DFT results

Task: estimate the DFT-r2SCAN result for the (111̄) facet of Y₂O₂(O₂) (No. 12).
Answer: surface formation energy 0.99 J m-2

Q: What does r²SCAN+rVV10 give for the (201̄) facet of Cu₂MgIn₂S₅ (No. 8)?
A: The surface formation energy is 0.74 J m-2.

Q: What does DFT-r2SCAN give for the (101̄0) facet of Sc₃Au₂Hg₃ (No. 189)?
A: The surface formation energy is 1.14 J m-2.

Q: What does r²SCAN+rVV10 give for the (101) surface of Ca4Zr3TiO12 (I4mm)?
A: The surface formation energy is 1.37 J m-2.

Task: estimate the DFT-r2SCAN result for the (110) facet of NdPt₂Zn₉ (No. 141).
Answer: surface formation energy 1.19 J m-2

Q: What does DFT-r2SCAN give for the (001) facet of K2NiF4-type Ba₂RuO₄ (No. 139)?
A: The surface formation energy is 0.47 J m-2.

Task: estimate the r²SCAN+rVV10 result for the (010) facet of La₅Ge₂C₂ (No. 62).
Answer: surface formation energy 0.95 J m-2

Q: What does DFT-r2SCAN give for the (010) facet of Fe₂GeO₅ (No. 2)?
A: The surface formation energy is 0.94 J m-2.

Q: What does DFT-r2SCAN give for the (001) facet of ordered LiAlSe₁.₅S₀.₅ (No. 5)?
A: The surface formation energy is 0.58 J m-2.

Task: estimate the DFT-r2SCAN result for the (111) facet of NaLuTi₂O₆ (No. 26).
Answer: surface formation energy 1.28 J m-2

Task: estimate the DFT-r2SCAN result for the (112) facet of Fe₅Ni₃ (No. 123).
Answer: surface formation energy 2.35 J m-2

Q: What does DFT-r2SCAN give for the (001) facet of Sc₃Te₂S₂ (No. 12)?
A: The surface formation energy is 0.32 J m-2.

Q: What does r²SCAN+rVV10 give for the (101̄4) facet of magnesium zirconate (No. 161)?
A: The surface formation energy is 1.94 J m-2.

Q: What does DFT-r2SCAN give for the (110) facet of CaTe₂O₅ (No. 14)?
A: The surface formation energy is 0.41 J m-2.

Task: estimate the DFT-r2SCAN result for the (110) facet of Tl₈Ti₈W₇TeO₄₀F₈ (No. 5).
Answer: surface formation energy 0.71 J m-2

Q: What does DFT-r2SCAN give for the (120) surface of UFeZn2 (P21/m)?
A: The surface formation energy is 1.34 J m-2.

Q: What does DFT-r2SCAN give for the (100) facet of NdCo₉Si₄ (No. 140)?
A: The surface formation energy is 2.30 J m-2.

Task: estimate the r²SCAN+rVV10 result for the (102̄) facet of CaBiO₃ (No. 14).
Answer: surface formation energy 0.97 J m-2

Task: estimate the r²SCAN+rVV10 result for the (012) surface of Ho2TeSe2 (Fddd).
Answer: surface formation energy 0.69 J m-2

Task: estimate the DFT-r2SCAN result for the (010) facet of Nb₃Ni₃Ga₂ (No. 63) (spin-restricted).
Answer: surface formation energy 2.14 J m-2

Task: estimate the r²SCAN+rVV10 result for the (111) facet of Ba₃LaS₄ (No. 13).
Answer: surface formation energy 0.71 J m-2

Q: What does DFT-r2SCAN give for the (210) facet of BaZnS₂ (No. 62)?
A: The surface formation energy is 0.56 J m-2.

Task: estimate the DFT-r2SCAN result for the (101̄0) facet of Cs₂PdC₂ (No. 164).
Answer: surface formation energy 0.21 J m-2

Q: What does DFT-r2SCAN give for the (001) facet of Mg₁₆Ti₇GeO₃₂ (No. 5) (remark: may be polar)?
A: The surface formation energy is 2.01 J m-2.

Task: estimate the DFT-r2SCAN result for the (110) facet of stannite-type copper zinc germanium sulfide (remark: may be polar).
Answer: surface formation energy 0.62 J m-2

Task: estimate the DFT-r2SCAN result for the (101) facet of ZrBe₈Sn₇As₁₂P₄ (No. 1) (remark: may be polar).
Answer: surface formation energy 0.94 J m-2

Task: estimate the DFT-r2SCAN result for the (10-11) surface of Sn15GeS32 (R-3m).
Answer: surface formation energy 0.39 J m-2

Q: What does DFT-r2SCAN give for the (310) surface of Hf2Al (I4/mcm)?
A: The surface formation energy is 2.04 J m-2.

Task: estimate the r²SCAN+rVV10 result for the (111) surface of Na2HgSnTe4 (I-4).
Answer: surface formation energy 0.31 J m-2

Q: What does DFT-r2SCAN give for the (110) facet of Y₆Bi₁₇NiO₃₆ (No. 1) (remark: perhaps lowered by a distortion)?
A: The surface formation energy is 0.46 J m-2.

Task: estimate the r²SCAN+rVV10 result for the (102) facet of thallium selenate (No. 62).
Answer: surface formation energy 0.29 J m-2

Q: What does DFT-r2SCAN give for the (015) facet of Sm₂CoC (No. 71)?
A: The surface formation energy is 1.08 J m-2.